{"compound": "Si(CH3)2 on Ru(0001)", "method": "rev-vdW-DF2", "shortest bond from adsorbate Si to surface Ru [Å]": 2.41, "longest C-H bond length within the adsorbate [Å]": 1.13, "longest C-Si bond length within the adsorbate [Å]": 1.93}